When LaCu2P2 (P-3m1) is calculated with r2SCAN, the volume is 18 Å³ per atom.

We ran r2SCAN on Ag3Cl2F3 (Cm) and found that its volume is 20 Å³ per atom.

We ran r2SCAN+U on BaFe(CO3)2 (P-1) and found that its volume is 13 Å³ per atom.

We ran r2SCAN on Sb6O13 (Imm2) and found that its volume is 14 Å³ per atom.

When the calcium hafnium tungsten oxide CaHfWO6 (P-31c) is calculated with r2SCAN, the volume is 13 Å³ per atom.

We ran r2SCAN+rVV10 on the lithium thallium lanthanum chloride LiTl2LaCl6 (P21/c) and found that its volume is 28 Å³ per atom.

We ran r2SCAN on TlGaTeO6 (P-31c) and found that its volume is 12 Å³ per atom.

When Hf2Ni9Cu (P4/mmm) is calculated with r2SCAN, the volume is 12 Å³ per atom.

We ran r2SCAN on intermetallic Sc2OsRh (Fm-3m) and found that its volume is 16 Å³ per atom.

When intermetallic ErMgPd (P-62m) is calculated with r2SCAN, the volume is 21 Å³ per atom.

We ran r2SCAN on intermetallic ScNbNi6 (Pmm2) and found that its volume is 12 Å³ per atom.

When the potassium holmium yttrium telluride K2HoYTe4 (P2/m) is calculated with r2SCAN+rVV10, the volume is 35 Å³ per atom.

When BaPdSeO6 (P312) is calculated with r2SCAN, the volume is 14 Å³ per atom.

We ran r2SCAN on RuAsO4 (I41md) and found that its volume is 10 Å³ per atom.

We ran r2SCAN+rVV10 on the cesium lithium silver bromide CsLiAg2Br4 (I222) and found that its volume is 31 Å³ per atom.

We ran r2SCAN on KLiTiN2 (C2/m) and found that its volume is 15 Å³ per atom.